| formula | symmetry | case | method | binding energy of one added Se atom [eV] | volume that one added Se atom takes up [Å³] | change of the cell's net moment with one Se atom added [μB] |
|---|---|---|---|---|---|---|
| Y5Si3 | P63/mcm | interstitial Se | r2SCAN | 3.38 | 16.5 | 0.00 |
| NbV2C2 | R-3m, #166 | interstitial selenium atom (Se_i) | r2SCAN | -3.48 | 17.7 | 0.00 |